Simulation summary

r²SCAN gives an O atom (bonded to 2 Ga and 1 Zn; 3.84 Å from the defect) at interstitial H (charge -1; as H on metal; nearest metals Zn at 1.8 Å, In at 1.8 Å, Ga at 2.6 Å, Zn at 2.9 Å and Zn at 3.0 Å) in amorphous InGaZnO_x (In/Ga/Zn molar ratio 1/3/2) (remark: not checked against measurements; a learned potential made the glass; usually not the lowest form at this charge; without the cell's charged background, about 0.2 eV higher per unit of positive charge; with the core hole its sign may differ) an initial-state contribution to the O 1s binding energy shift from the average over O atoms in the defect-free film of 0.21 eV and an initial-state O 1s core-level shift (CLS) from the same atom's binding energy in the pristine structure of -0.13 eV.
r²SCAN gives an O atom (bonded to 1 Ga and 3 Zn; to 1 Ga and 2 Zn without the defect; 3.07 Å from the defect) at an O vacancy holding one H (charge +1; as H on metal; the missing O was bonded to 2 In and 2 Zn; nearest metals Zn at 1.7 Å, In at 2.3 Å, Zn at 2.4 Å, In at 2.8 Å and Zn at 4.3 Å) in amorphous InGaZnO4 of low density (5.24 g/cm³) (remark: not checked against measurements; a learned potential made the glass; includes a lasting rearrangement of the glass; without the cell's charged background, about 0.2 eV higher per unit of positive charge; with the core hole its sign may differ) an initial-state contribution to the O 1s binding energy shift from the average over O atoms in the defect-free film of 0.70 eV and an initial-state O 1s core-level shift (CLS) from the same atom's binding energy in the pristine structure of 0.51 eV.
r²SCAN predicts that an O atom (bonded to 3 In and 1 Zn; 3.46 Å from the defect) at interstitial H (charge +1; as a hydroxyl; nearest metals In at 2.4 Å, In at 2.7 Å, In at 2.8 Å, In at 2.9 Å and In at 3.3 Å) in amorphous In-Zn oxide (In:Zn = 2:1) (remark: not checked against measurements; a learned potential made the glass; without the cell's charged background, about 0.2 eV higher per unit of positive charge; with the core hole its sign may differ) has an initial-state contribution to the O 1s binding energy shift from the average over O atoms in the defect-free film of 0.05 eV and an initial-state O 1s core-level shift (CLS) from the same atom's binding energy in the pristine structure of 0.23 eV.
r²SCAN predicts that an O atom (bonded to 2 In and 1 Ga; 3.48 Å from the defect) at interstitial H (charge +1; as a hydroxyl; nearest metals Zn at 2.4 Å, In at 2.6 Å, Ga at 2.6 Å, In at 2.8 Å and In at 3.1 Å) in amorphous In-Ga-Zn oxide (In:Ga:Zn = 5:1:3) (remark: not checked against measurements; a learned potential made the glass; without the cell's charged background, about 0.2 eV higher per unit of positive charge; with the core hole its sign may differ) has an initial-state contribution to the O 1s binding energy shift from the average over O atoms in the defect-free film of -0.18 eV and an initial-state O 1s core-level shift (CLS) from the same atom's binding energy in the pristine structure of 0.17 eV.
r²SCAN predicts that an O atom (neighbours Zn at 1.87 Å (which has 3 O), Ga at 1.87 Å (5 O), In at 2.08 Å (5 O); 2.66 Å from the defect) at an O vacancy holding one H (charge +1; as H on metal; the missing O was bonded to 3 In and 1 Zn; nearest metals Zn at 2.0 Å, In at 2.2 Å, In at 2.5 Å, In at 2.5 Å and In at 3.6 Å) in amorphous In-Ga-Zn oxide (In:Ga:Zn = 3:1:2) (remark: not checked against measurements; a learned potential made the glass; without the cell's charged background, about 0.2 eV higher per unit of positive charge; with the core hole its sign may differ) has an initial-state contribution to the O 1s binding energy shift from the average over O atoms in the defect-free film of 0.03 eV and an initial-state O 1s core-level shift (CLS) from the same atom's binding energy in the pristine structure of 0.43 eV.
r²SCAN predicts that an O atom (bonded to 2 In, 1 Ga and 1 Zn; 2.91 Å from the defect) at an O vacancy (charge 0; the missing O was bonded to 2 In and 2 Zn; nearest metals Zn at 1.6 Å, Zn at 1.7 Å, In at 1.9 Å, In at 2.6 Å and Ga at 3.4 Å) in amorphous In-Ga-Zn oxide (In:Ga:Zn = 2:1:2) (remark: not checked against measurements; a learned potential made the glass; with the core hole its sign may differ) has an initial-state contribution to the O 1s binding energy shift from the average over O atoms in the defect-free film of 0.06 eV and an initial-state O 1s core-level shift (CLS) from the same atom's binding energy in the pristine structure of 0.00 eV.
r²SCAN gives an O atom (bonded to 1 In, 1 Ga and 1 Zn; to 2 In and 1 Ga without the defect; 3.79 Å from the defect) at an O vacancy (charge +2; the missing O was bonded to 2 In, 1 Ga and 1 Zn; nearest metals In at 2.0 Å, Zn at 2.3 Å, Ga at 2.3 Å, In at 2.7 Å and In at 3.4 Å) in amorphous InGaZnO_x (In/Ga/Zn molar ratio 4/2/3) (remark: not checked against measurements; a learned potential made the glass; the structure isn't a minimum in HSE06; without the cell's charged background, about 0.2 eV higher per unit of positive charge; with the core hole its sign may differ) an initial-state contribution to the O 1s binding energy shift from the average over O atoms in the defect-free film of 0.09 eV and an initial-state O 1s core-level shift (CLS) from the same atom's binding energy in the pristine structure of -0.09 eV.
r²SCAN gives an O atom (bonded to 3 Ga; 2.90 Å from the defect) at an O vacancy (charge 0; the missing O was bonded to 2 Ga and 2 Zn; nearest metals Ga at 1.4 Å, Ga at 1.6 Å, Zn at 2.1 Å, Zn at 2.6 Å and Ga at 3.4 Å) in amorphous Ga-Zn oxide (Ga:Zn = 2:1) (remark: not checked against measurements; a learned potential made the glass; with the core hole its sign may differ) an initial-state contribution to the O 1s binding energy shift from the average over O atoms in the defect-free film of 0.18 eV and an initial-state O 1s core-level shift (CLS) from the same atom's binding energy in the pristine structure of -0.26 eV.